Task: estimate the r2SCAN meta-GGA result for a Si dangling bond with back-bonds to two Si and one Ge near the interface between SiO₂ and Si₀.₇₅Ge₀.₂₅(110) pseudomorphic to Si (0.8 Å into the Si0.75Ge0.25 from interface 2, total charge +1, reaction: Si-H → bare Si + H in a nearby bond) (remark: one path at one site in one model; the products have a lower arrangement; the same calculation in HSE06 missed its lab check).
Answer: Ea,rev 0.58 eV

Q: What does r2SCAN meta-GGA give for chromium at the coincidence interface joining Cu(111) to bcc Ta(110) (most compressed Cu site, 0.78 nm² per solute atom, 14:10 surface-cell supercell match, 10.2° in-plane twist, strain of 3.1% and -2.7% applied to Ta) (remark: not checked against measurements; an idealized interface, with no sites tried inside the Ta)?
A: The E_seg relative to a substitutional site in bulk Cu (negative if bound) is 0.11 eV.

Q: What does ωB97M(2) with measured sublimation enthalpies and rev-vdW-DF2's formation energy of the solid give for the reaction 5 Ti(CH3)Cl3(g) + 21/2 SiH3CH3(g) → Ti5Si3(s) + 15/2 SiH2Cl2(g) + 1/2 H2(g) + 31/2 CH4(g) (remark: the same calculation in ωB97M-V missed its lab check)?
A: The ΔH_rxn(298 K) is -8.58 eV.

Task: estimate the HSE06 hybrid DFT result for an N dangling bond (backed by three Ga) with added F near the interface of Al2O3 on GaN(0001) (1.2 Å into the GaN from interface 2, the N face, (000-1), of GaN against Al2O3) (remark: one site in one model; the site was built around H, so may be tight; a lower structure may be missing; not checked against measurements).
Answer: binding energy of F relative to an interstitial F 5.1 Å into the GaN, EF at the VBM of GaN (positive = bound) 2.36 eV

Task: estimate the r2SCAN meta-GGA result for a Ga atom (bonded to 5 O; 3.91 Å from the defect) (the higher in coupling of 2 such) at an O vacancy holding two H (charge +2; as one H on metal and a hydroxyl; the missing O was bonded to 1 In and 2 Ga; nearest metals Ga at 1.9 Å, In at 2.1 Å, Ga at 2.5 Å, In at 3.1 Å and Ga at 3.5 Å) in amorphous In-Ga-Zn oxide (In:Ga:Zn = 2:3:1) (remark: such values missed their lab check; a learned potential made the glass).
Answer: ⁷¹Ga quadrupole coupling constant (C_Q) 18.5 MHz and EFG asymmetry parameter η 0.24

Q: What does r2SCAN+rVV10 give for the reaction Zr* + 4 F* + 2 NMe3(g) → Zr vacancy + ZrF4(NMe3)2(g) at a top Zr atom (originally bonded to 6 F; already out on the surface, 6.4 Å from its lattice site) on fluorinated monoclinic ZrO2(-111), with 18.0 F per nm² (in a rebuilt form of the surface, 1.33 nm² cell) (remark: not checked against measurements; the surface has many rebuilt forms, and lower ones may exist; the surface is metastable, as it has a lower form)?
A: The ΔE_rxn per atom removed (overall reaction) is 0.31 eV.

Q: What does r2SCAN molecular dynamics give for the recoil ejection of Cl from the surface of initially bare Mo(100), then modified (added Cl: 5.1 per nm²) (kick along the outward normal to the Cl atom, which has 2 Cl-Mo bonds to the surface and is outermost, 0.79 nm² cell at 0 K, one trajectory after a recoil of 4.962 eV)?
A: The ΔE_pot at 10.16 fs is 0.76 eV, the ΔE_pot at 22.25 fs is 1.93 eV, the ΔE_pot at 36.76 fs is 2.88 eV, the ΔE_pot at 51.25 fs is 3.45 eV and the ΔE_pot at 71.91 fs is 3.86 eV.

Task: estimate the CCSD(T)//ωB97X-D3(BJ) result for the gas-phase silylation WO2Cl2 + SiH2Cl2 → WO2(SiHCl2)Cl + HCl (remark: not checked against measurements; its basis overbinds saddles with such heavy atoms, so the barrier is probably too low).
Answer: activation enthalpy at 298 K relative to the separated reactants on the singlet surface 172.4 kJ/mol

Q: What does HISS + transition-state theory with r2SCAN prefactors give for an O vacancy in amorphous Ga2O3 (180-atom sample no. 6) (remark: a learned potential made the glass; not checked against measurements; corrected for the glass's own relaxation)?
A: The log10 D_eff [cm²/s] (T = 100 °C, EF = CBM, trapping at q = 0) is -36.9.

Q: What does RPBE + transition-state theory with r2SCAN vibrations give for V_WV_Si in tungsten disilicide (space group I4/mmm, no. 139) (remark: the same calculation in r2SCAN missed its lab check on diffusion in compounds; a lower path may exist; uses lower magnetic states in which it wasn't relaxed; an unusually large prefactor, for which the harmonic approximation is untested)?
A: The log10(D_defect,c / cm² s⁻¹) at 300 °C is -44.6.

Task: estimate the binary-encounter-Bethe (BEB) theory on G0W0 levels//ωB97X-D3(BJ) result for gaseous SiH2(OH2) (name: aquadihydridosilicon) (remark: not checked against measurements).
Answer: electron collisional ionisation rate coefficient in a Maxwellian plasma with kT_e = 2 eV 7.2e-16 m³/s, electron collisional ionisation rate coefficient in a Maxwellian plasma with kT_e = 3 eV 4e-15 m³/s, electron collisional ionisation rate coefficient in a Maxwellian plasma with kT_e = 5 eV 1.8e-14 m³/s and electron collisional ionisation rate coefficient in a Maxwellian plasma with kT_e = 10 eV 7.1e-14 m³/s

Q: What does LC-ωPBE-D3(BJ)/SMD//B3LYP-D4 give for the cleavage of the Si–N bond of the silicon nitride cluster model Si(NH₂)₂(OH)-NHSiH₃ by H₃PO₄ in aqueous solution (associative pathway, 2 additional explicit waters, etchant concentration 1 mol/L) (remark: this method missed its lab check; probably overstates the barrier, as another protonated group would leave first; another path, with a much lower barrier, may be taken instead; ωB97M-V's Si-N barriers are far below those from measured etch rates)?
A: The activation free energy at 25 °C (largest rise from the reactants or any earlier minimum) is 38.2 kJ/mol and the base-10 logarithm of the per-bond Eyring rate in s⁻¹ at 25 °C and an etchant concentration of 1 mol L⁻¹ is 6.1.

Task: estimate the HSE06 on r2SCAN geometries result for an In atom (bonded to 5 O; 2.88 Å from the defect) at interstitial H (charge -1; as a hydroxyl; nearest metals Zn at 2.3 Å, Zn at 2.6 Å, In at 2.7 Å, In at 2.9 Å and In at 2.9 Å) in amorphous In-Ga-Zn oxide (In:Ga:Zn = 5:1:6) (remark: such values missed their lab check, which had only other elements; a learned potential made the glass; it may ionize in a larger cell; metals trap two of the electrons, and in HSE06 such forms are almost never as stable as charge +1; includes a lasting rearrangement of the glass).
Answer: ¹¹⁵In C_Q -129 MHz

Q: What does PBEsol ΔSCF on r2SCAN+rVV10 geometries give for a surface Zr atom (bonded to 6 O, and to O of the adsorbate; 1.3 Å below the adsorbate-free surface's top heavy atom) beside intact adsorbed CO2 on pristine (-111) facet of m-ZrO₂ (adsorbed at a surface density of 0.75 × 10¹⁴ per cm²) (remark: its lab check passed, but had no case like this; less sure for a transition metal in a compound)?
A: The ΔBE(Zr 3d5/2) vs. the substrate peak is 0.07 eV.

Task: estimate the r2SCAN+rVV10 result for the reaction Si-O-H* + LaCp3 → Si-O-La(C5H5)2* + CpH (next cycle's ligand exchange; following O-H* + SiCl4 → O-SiCl3* + HCl and then O-SiCl3* + H2O → O-SiCl2(OH)* + HCl and then O-SiCl2(OH)* + H2O → O-SiCl(OH)2* + HCl and then O-SiCl(OH)2* + H2O → O-Si(OH)3* + HCl; the grafted Si is bonded to one O of the surface) on α-cristobalite SiO₂(101) at a hydroxyl coverage of 4.9 nm⁻² (one OH per silanol Si) (1.63 nm² supercell) (remark: this method missed its lab check on barriers).
Answer: intrinsic activation energy (adsorbed state to transition state) 0.65 eV, energy of the activated complex with the isolated reactants taken as zero -0.81 eV and reverse activation barrier Ea,r with respect to the adsorbed products 0.36 eV

Q: What does r2SCAN+rVV10 give for P in an interstitial position (Pᵢ) in CdMg₃Te₄ (space group P-43m, no. 215) (ordered alloy) (remark: a lower state may be missing)?
A: The number of unpaired electrons (q = +1) is 0.0, the number of unpaired electrons (q = 0) is 1 and the number of unpaired electrons (q = -1) is 0.0.

Task: estimate the HSE06 hybrid DFT result for a Ga vacancy containing 3 extra H near the interface of an amorphous SiO₂ film on amorphous InGaZnO₄ (d_int = 2.6 Å (in a-InGaZnO₄, from interface #1)) (remark: one site in one model; the passivant doesn't stay bonded at the defect; this method missed its lab check).
Answer: isotropic 17O hyperfine parameter at the most spin-polarized atom in charge state +6 -23.7 MHz

Task: estimate the r2SCAN meta-GGA result for solute Os atoms in molybdenum monocarbide (space group P-6m2, no. 187) (chemical potentials bounded by the elemental phases or spontaneous vacancy formation, competing compounds not considered) (remark: this method missed its lab check; this route is in doubt).
Answer: equilibrium activation energy for diffusion by the C vacancy mechanism, relative to its most stable site (Mo-rich limit) 9.79 eV and Q (V_C mechanism, equilibrium, C-rich, from the most stable site) 11.07 eV

Q: What does r2SCAN-D4//ωB97X-D3(BJ) give for the gas-phase dissociative ionization e⁻ + MgCp(SiH3) → MgCp⁺ + SiH3 + 2 e⁻ (remark: not checked against measurements)?
A: The 0 K thermochemical threshold energy is 9.05 eV.

Task: estimate the HSE06 ΔSCF on HSE06+D3(BJ) geometries result for a W atom (bonded to 5 Se at 2.50 to 2.52 Å; 2.6 Å from the defect's centre; 3.1 Å into the monolayer WSe2 from the other interface) at a Se vacancy (charge -1; spin moment 1 μB; 1.6 Å into the monolayer WSe2 from the interface) in a stack of amorphous HfO2 on monolayer WSe2 (remark: atoms' shifts narrowly missed their lab check; one small model of the interface; the mean of any spin-split line).
Answer: EB(W 4f, with defect) − EB(W 4f, same atom without defect) -0.73 eV

Q: What does HSE06 hybrid DFT give for Br at the O position (Br_{O}) in bixbyite indium oxide (net magnetization 0 μB (q = +3), 1 μB (q = +2)) (remark: the host also self-traps holes; from an extrapolated curve; such barriers missed their lab check, and real ones can be far lower)?
A: The Marcus barrier for hole capture in charge state +2 is 0.31 eV.

Q: What does r2SCAN meta-GGA give for an In atom (bonded to 5 O; 3.74 Å from the defect) at an O vacancy with one H 4.0 Å away (charge -1; as H on metal; the missing O was bonded to 2 In and 2 Zn; the metals nearest to the vacant site are Ga at 1.6 Å, In at 1.6 Å, Zn at 2.1 Å, Ga at 3.2 Å and Zn at 3.4 Å) in amorphous In-Ga-Zn-O (In:Ga:Zn = 3:1:1) (remark: such values missed their lab check, which had only other elements; a learned potential made the glass; it may ionize in a larger cell; metals trap two of the electrons, and in HSE06 such forms are almost never as stable as charge +1)?
A: The ¹¹⁵In C_Q is 317 MHz and the EFG asymmetry parameter η is 0.85.

Q: What does TASK on r2SCAN geometries give for ZnO:H (P6₃mc) with [H] = 5.9×10²⁰ cm⁻³ (1.39% of O sites) (regularly spaced neutral dopants, constrained to the pristine r2SCAN cell, no SO coupling) (remark: not checked against measurements)?
A: The band velocity at the Fermi surface normalized to the undoped band's (corrected for the dopant array's band folding) is 0.92, the Bloch spectral weight of the unfolded band at the Fermi level EF is 93 %, the fraction of the band's weight on hydrogen at the Fermi surface is 0.5 % and the band weight on replaced host atom (undoped, at FS) is 0.7 %.

Task: estimate the r2SCAN + T-matrix result for O at the N position (O_{N}) in boron nitride (space group F-43m, no. 216) (in the q = +1 charge state) (remark: not checked against measurements; the defect's scattering is probably a little low; a charged defect's resonance can depend on the cell's size).
Answer: lowest-lying phonon scattering resonance frequency, phase-shift derived, sharp or broad 17 THz